TiIrCdAl (F-43m, #216); r²SCAN (remark: without LO-TO splitting); highest zone-center phonon 271 cm-1
Ag3VS3Se (R3m); r²SCAN (remark: without LO-TO splitting); highest zone-center phonon 398 cm-1
CsK4H5 (C2/m, #12), -1% isotropic strain within the (001) plane; r²SCAN (remark: without LO-TO splitting); highest zone-center phonon 773 cm-1
Ba2As (I4/mmm), +3% biaxial strain in the (100) plane, other dimensions held; GGA-PBEsol (remark: without LO-TO splitting); highest zone-center phonon 123 cm-1
β-MoB2 (R-3m, #166); r²SCAN (remark: without LO-TO splitting); highest zone-center phonon 913 cm-1
Ti2PtSi2 (P4/mbm); GGA-PBEsol (remark: without LO-TO splitting); highest zone-center phonon 491 cm-1
Li2ZnGeTe2Se2 (P1, #1); PET-MAD-S 1.6 (machine-learned potential) (remark: without LO-TO splitting); highest zone-center phonon 358 cm-1
MgCd3S3Se (P3m1), at 1 GPa; r2SCAN+D4 (remark: without LO-TO splitting); highest zone-center phonon 332 cm-1